Calculated properties

With HSE06-D3(BJ)//r²SCAN+rVV10, we obtain for an inhibitor layer of dichlorodimethylsilane (bound by SiMe2Cl2 + H* → SiC2H6Cl* + HCl) on amorphous Al2O3 with 7.2 OH/nm² (1.11 nm² periodic slab model) (remark: r2SCAN+rVV10 missed its lab check on layers' densities and losses; one patch of a glass that a learned potential made; the slab has a lower form) a θ_sat, until sites run out or further molecules gain over 1.0 eV less than the first of 3.6 molecules per nm².

Calculations on an inhibitor layer of acetylacetone (enol) (bound by Hacac → C5H7O2* + ½ H2) on bare Ru(0001) (1.57 nm² cell) with r²SCAN+rVV10 (remark: this method missed its lab check on layers' densities and losses) yield a θ_sat, until sites run out or further molecules gain over 1.9 eV less than the first of 2.5 molecules per nm².

With r²SCAN+rVV10, we obtain for an inhibitor layer of acetic acid (bound by AcOH + OH* → C2H3O2* + H2O) on amorphous TiO2 with 4.1 OH per nm² (1.46 nm² cell) (remark: this method missed its lab check on layers' densities and losses; one patch of a glass that a learned potential made) a θ_sat, until sites run out or further molecules gain over 1.0 eV less than the first of 4.1 molecules per nm².

Calculations on an inhibitor layer of butanal (bound by butanal → C4H8O*, opening a bond of the surface) on non-crystalline Si3N4 with 4.3 surface NH2 and 4.3 surface NH per square nanometer (1.16 nm² periodic slab model) with ωB97M-V//r²SCAN+rVV10 (remark: r2SCAN+rVV10 missed its lab check on layers' densities and losses; one more molecule would fit; one patch of a glass that a learned potential made; the slab has a lower form; this layer may not form) yield a θ_sat, until sites run out or further molecules gain over 0.5 eV less than the first of 0.9 molecules per nm².

With rev-vdW-DF2//r²SCAN+rVV10, we obtain for an inhibitor layer of (dimethylamino)dimethyl(3,3,3-trifluoropropyl)silane (bound by SiMe2(C2H4CF3)(NMe2) + H* → SiC5H10F3* + C2H7N) on amorphous SiO2 with 4.1 OH per nm² (1.45 nm² cell) (remark: r2SCAN+rVV10 missed its lab check on layers' densities and losses; one patch of a glass that a learned potential made; the slab has a lower form) a θ_sat, until sites run out or further molecules gain over 0.5 eV less than the first of 2.1 molecules per nm².

With r²SCAN+rVV10, we obtain for an inhibitor layer of chlorotrimethylsilane (bound by SiMe3Cl → SiC3H9* + Cl*) on bare Mo(110) slab (1.54 nm² periodic slab model) (remark: this method missed its lab check on layers' densities and losses; its electronic state is in doubt) a θ_sat, until sites run out or further molecules gain over 0.7 eV less than the first of 2.0 molecules per nm².

Calculations on an inhibitor layer of benzotriazole (bound by benzotriazole → C6H4N3* + ½ H2) on bare Cu(111) slab (1.48 nm² periodic slab model) with r²SCAN+rVV10 (remark: this method missed its lab check on layers' densities and losses) yield a θ_sat, until sites run out or further molecules gain over 0.7 eV less than the first of 4.7 molecules per nm².

Calculations on an inhibitor layer of butanoic acid (bound by nPrCOOH → C4H7O* + O* + ½ H2) on bare W(110) slab (1.48 nm² periodic slab model) with RPBE//r²SCAN+rVV10 (remark: r2SCAN+rVV10 missed its lab check on layers' densities and losses; the first product reacted further) yield a θ_sat, until sites run out or further molecules gain over 1.9 eV less than the first of 4.0 molecules per nm².

With r²SCAN+rVV10, we obtain for an inhibitor layer of trichloro(propyl)silane (bound by Si(nPr)Cl3 + H* → SiC3H7Cl2* + HCl) on amorphous HfO2 with 6.7 OH per nm² (1.19 nm² cell) (remark: this method missed its lab check on layers' densities and losses; one patch of a glass that a learned potential made) a θ_sat, until sites run out or further molecules gain over 0.8 eV less than the first of 2.5 molecules per nm².

Calculations on an inhibitor layer of benzotriazole (bound by benzotriazole → C6H4N3* + ½ H2) on clean TiN(100) (1.78 nm² periodic slab model) with rev-vdW-DF2//r²SCAN+rVV10 (remark: r2SCAN+rVV10 missed its lab check on layers' densities and losses; its electronic state is in doubt) yield a θ_sat, until sites run out or further molecules gain over 1.3 eV less than the first of 4.5 molecules per nm².